DFT results

GdAg3Br6 (C2), anion: Br by r²SCAN+rVV10 → ΔE_hydrolysis (to HBr) -0.20 eV per H₂O